Computed values

1. wurtzite GaN (P63mc), Hf on Ga's site, charge +1, atom: N with 3 Ga at 1.97 Å and 1 Hf at 2.04 Å, 2.0 Å from the defect: HSE06 ΔSCF on r²SCAN geometries (remark: such values missed their lab check) ΔBE(N 1s) vs. defect-free bulk 0.48 eV
2. Si(100)-(2×1) with H-Si-Si-H surface dimers (one H per dimer atom), inhibitor layer of acetic acid (bound by AcOH + H* → C2H3O2* + H2), A = 1.18 nm², θ = 0.8 molecules nm⁻²: r²SCAN+rVV10 (remark: this layer may not form) van der Waals surface coverage 0.13, largest pinhole diameter 10.4 angstrom, mean molecular height above the surface, measured to the topmost atom 3.9 angstrom
3. gas-phase reaction NbCl5(NH3) → NbCl5 + NH3: a collision-limit estimate on ωB97M-V//PBE0-D3(BJ) (remark: not checked against measurements) upper-bound log10 k(p→∞) at 200 °C, with k in s⁻¹ 4.2, upper-bound log10 k(p→∞) at 300 °C, with k in s⁻¹ 6.2, upper-bound log10 k(p→∞) at 400 °C, with k in s⁻¹ 7.6
4. In-Ga-Zn oxide (amorphous, 1:1:2 metal atomic ratio), Zn atom (bonded to 4 O at 1.96 to 2.08 Å), sample 1, generated by quenching, no defect introduced: r²SCAN with semicore states (remark: such values missed their lab check; a learned potential made the glass) ⁶⁷Zn quadrupolar coupling constant C_Q -13.3 MHz
5. gaseous Si(OtBu), name: (tert-butoxo)silicon: r²SCAN-D4//ωB97X-D3(BJ) (remark: not checked against measurements) first vertical ionization energy 6.48 eV, adiabatic ionization potential 5.99 eV, vertical electron affinity 0.43 eV, adiabatic electron affinity 0.58 eV, negative-ion vertical detachment energy 0.72 eV
6. gas-phase reaction InF3(thf) → InF3 + THF, thf: tetrahydrofuran: PBE0-D3(BJ) (remark: this method missed its lab check) DH_298 (bond dissociation enthalpy) 120.0 kJ/mol, entropy of reaction, ΔS_rxn (T = 298 K, P = 1 bar) 149 J/(mol K)
7. gaseous SOF, name: fluorooxosulfur: ωB97X-D3(BJ) harmonic frequency 1 of 3 (lowest to highest) 409 cm^-1, harmonic frequency 2 of 3 (lowest to highest) 794 cm^-1, harmonic frequency 3 of 3 (lowest to highest) 1273 cm^-1
8. MeSH adsorbed on bare α-MoO3(010), adsorbed without dissociation, 0.77/nm²: r²SCAN+rVV10 (remark: the gap nearly closes, so it's sensitive to the cell and method) deformation energy of the surface 0.01 eV, adsorbate contribution to the deformation energy 0.00 eV, interaction energy (E_int) of the distorted fragments, adsorbate and surface -0.35 eV, change in nonlocal dispersion energy on adsorption -0.17 eV, ΔZPE of adsorption 0.03 eV, highest normal-mode wavenumber of the adsorbate in the harmonic approximation 3153 cm^-1